BaCuBiSe3 in P21/m, (010) surface, 4.2 Å film by HSEsol => electron affinity 2.78 eV